Computed values

- Br1 H1 Sr1 [P4/nmm, No. 129]: DFT-r2SCAN shear elastic modulus 22.1 GPa, Young's modulus (Y) 55.0 GPa, Poisson's ratio 0.25, volumetric mass density 4.28 g/cm³, bulk modulus under hydrostatic loading 34.9 GPa, universal anisotropy factor AU 0.92; vs observed: density = 4.22 g/cm³ (PbClF type, 298 K)
- HfPd6Al [P4/mmm]: DFT-r2SCAN shear elastic modulus 63.0 GPa, Young's modulus (Y) 170 GPa, Poisson's ratio 0.35, volumetric mass density 11.5 g/cm³, bulk modulus under hydrostatic loading 187 GPa, universal anisotropy factor AU 2.5
- PdPt2 [I4/mmm]: DFT-r2SCAN shear elastic modulus 60.3 GPa, Young's modulus (Y) 167 GPa, Poisson's ratio 0.38, volumetric mass density 18.1 g/cm³, bulk modulus under hydrostatic loading 232 GPa, universal anisotropy factor AU 0.54
- Cu2 Se3 Sn1 Te1 Zn1 [Cm, No. 8]: r2SCAN+rVV10 shear elastic modulus 25.6 GPa, Young's modulus (Y) 67.6 GPa, Poisson's ratio 0.32, volumetric mass density 5.83 g/cm³, bulk modulus under hydrostatic loading 63.7 GPa, universal anisotropy factor AU 0.89
- monticellite (CaMgSiO4) [Pnma, No. 62]: DFT-r2SCAN shear elastic modulus 59.1 GPa, Young's modulus (Y) 150 GPa, Poisson's ratio 0.27, volumetric mass density 3.06 g/cm³, bulk modulus under hydrostatic loading 110 GPa, universal anisotropy factor AU 0.19; vs observed: shear modulus = 55.2 GPa (monticellite (olivine), single crystal, 298 K, isotropic average), density = 3.06 g/cm³ (monticellite (olivine type)), bulk modulus = 113 GPa (olivine, single crystal, 300 K, isothermal, K' fixed at 4, natural sample with minor Fe, high-pressure X-ray diffraction)
- inverse spinel MgGa2O4 [Imma, No. 74]: DFT-r2SCAN shear elastic modulus 101 GPa, Young's modulus (Y) 259 GPa, Poisson's ratio 0.28, volumetric mass density 5.35 g/cm³, bulk modulus under hydrostatic loading 197 GPa, universal anisotropy factor AU 0.47; vs observed: MgGa2O4 (spinel, Fd-3m): density = 5.298 g/cm³ (X-ray density), bulk modulus = 192 GPa (single crystal, 298 K, calculated from measured stiffnesses)
- Ti3PdO (titanium palladium oxide) [I4/mcm, No. 140]: DFT-r2SCAN shear elastic modulus 57.8 GPa, Young's modulus (Y) 156 GPa, Poisson's ratio 0.35, volumetric mass density 6.47 g/cm³, bulk modulus under hydrostatic loading 174 GPa, universal anisotropy factor AU 0.68
- Au3Zn8 [C2/m]: DFT-r2SCAN shear elastic modulus 39.8 GPa, Young's modulus (Y) 107 GPa, Poisson's ratio 0.35, volumetric mass density 11.3 g/cm³, bulk modulus under hydrostatic loading 119 GPa, universal anisotropy factor AU 0.70
- Ti2CrCo intermetallic [P4/mmm, No. 123]: DFT-r2SCAN shear elastic modulus 90.7 GPa, Young's modulus (Y) 225 GPa, Poisson's ratio 0.24, volumetric mass density 6.23 g/cm³, bulk modulus under hydrostatic loading 144 GPa, universal anisotropy factor AU 0.04
- Cs3 Ge1 S3 [C2/m, No. 12]: r2SCAN+rVV10 shear elastic modulus 11.9 GPa, Young's modulus (Y) 30.1 GPa, Poisson's ratio 0.27, volumetric mass density 3.91 g/cm³, bulk modulus under hydrostatic loading 21.2 GPa, universal anisotropy factor AU 0.45
- Ta3VC2As2 [P3m1]: DFT-r2SCAN shear elastic modulus 135 GPa, Young's modulus (Y) 338 GPa, Poisson's ratio 0.25, volumetric mass density 11.7 g/cm³, bulk modulus under hydrostatic loading 223 GPa, universal anisotropy factor AU 0.30
- Sm3RuO7 [Amm2]: DFT-r2SCAN shear elastic modulus 69.3 GPa, Young's modulus (Y) 176 GPa, Poisson's ratio 0.27, volumetric mass density 7.43 g/cm³, bulk modulus under hydrostatic loading 109 GPa, universal anisotropy factor AU 1.1
- K6CaI8 (potassium calcium iodide) [Fm-3m, No. 225]: r2SCAN+rVV10 shear elastic modulus 6.5 GPa, Young's modulus (Y) 16.6 GPa, Poisson's ratio 0.27, volumetric mass density 3.18 g/cm³, bulk modulus under hydrostatic loading 12.0 GPa, universal anisotropy factor AU 1.7
- VPd3Cu2 [P4/mmm]: DFT-r2SCAN shear elastic modulus 59.6 GPa, Young's modulus (Y) 160 GPa, Poisson's ratio 0.34, volumetric mass density 10.1 g/cm³, bulk modulus under hydrostatic loading 170 GPa, universal anisotropy factor AU 2.1
- Ta4Co2C (tantalum cobalt carbide) [Fd-3m, No. 227]: DFT-r2SCAN shear elastic modulus 126 GPa, Young's modulus (Y) 324 GPa, Poisson's ratio 0.28, volumetric mass density 14.4 g/cm³, bulk modulus under hydrostatic loading 246 GPa, universal anisotropy factor AU 0.00
- CaScPdPt intermetallic [F-43m, No. 216]: DFT-r2SCAN shear elastic modulus 31.4 GPa, Young's modulus (Y) 85.2 GPa, Poisson's ratio 0.36, volumetric mass density 8.41 g/cm³, bulk modulus under hydrostatic loading 101 GPa, universal anisotropy factor AU 0.00